Calculated properties

| Crystal | Symmetry | Case | Method | Calculated minimum direct band gap [eV] |
|---|---|---|---|---|
| CdMgSe2 | R3m | - | SCAN | 1.621 |
| orthorhombic Mo2ZrO8 | - | -2% uniaxial strain along [001] | HSE06 hybrid DFT | 4.832 |
| AlGa2NAs2 | I-4m2 | at 5 GPa | r2SCAN meta-GGA | 0.456 |
| BaCF | C2/m | +1.2% biaxial strain in the (001) plane | r2SCAN meta-GGA | 3.715 |